Computed values

| compound | system | functional | remark | result |
|---|---|---|---|---|
| trivalent silicon defect bonded to three Si atoms near the interface of HfO2/SiO2 on Si(001) | 0.6 Å into the Si from interface 4, the lower (001) face of Si against SiO2, total charge 0, reaction: Si• + HF → Si-F + H | HISS | one path at one site in one model; the released atom ends up bonded, not free; not checked against measurements | ΔETS vs. DB⁰ + HF(g) 1.48 eV; energy change from the isolated neutral dangling bond and gaseous HF to the final state -0.01 eV; reaction energy ΔEr with non-interacting reactants and non-interacting products 0.49 eV |
| SiO2/Si(110) interface | Si dangling bond (backed by three Si, a centre of the Pb family) near the interface, 0.7 Å into the Si from interface 2, total charge 0, reaction: Si• + HF → Si-F + H | LC-ωPBE | one path at one site in one model; the released atom ends up bonded, not free; an end point may not be fully relaxed; more than one step, with one saddle converged; not checked against measurements | ΔETS vs. DB⁰ + HF(g) 1.36 eV |
| unsaturated bond on a Si atom bonded to three other Si atoms, close to the interface of Al2O3 on Si(001) | 0.5 Å into the Si from interface 2, the lower (001) face of Si against Al2O3, total charge 0, reaction: Si• + HF → Si-F + H | RPBE | one path at one site in one model; the released atom ends up bonded, not free; an end point may not be fully relaxed; more than one step, with one saddle converged; not checked against measurements | ΔETS vs. DB⁰ + HF(g) 0.33 eV |